[PBEsol] In2NAs (space group P3m1), +3% biaxial strain in the (10-10) plane (remark: doubtful): average Fermi velocity = 3.614 10⁵ m/s
[LDA] RuMoVTa (space group F-43m) (remark: doubtful): average Fermi velocity = 3.059 10⁵ m/s
[TM] AlIrMoW (space group Pmmm) (remark: doubtful): average Fermi velocity = 3.636 10⁵ m/s
[HSE06] ZnTi (space group P4/nmm), on the lattice of TiAg (remark: doubtful): average Fermi velocity = 3.463 10⁵ m/s
[PBEsol] AlCdInSc (space group Pmmm) (remark: doubtful): average Fermi velocity = 7.298 10⁵ m/s
[vdW-DF3-opt2] SnGaYAl (space group Pmmm): average Fermi velocity = 6.866 10⁵ m/s
[HSE06] InLaAgSr (space group P4mm), on the lattice of SrMgLaIn (remark: doubtful): average Fermi velocity = 3.470 10⁵ m/s
[HSEsol] Al (space group Im-3m) (remark: doubtful): average Fermi velocity = 18.06 10⁵ m/s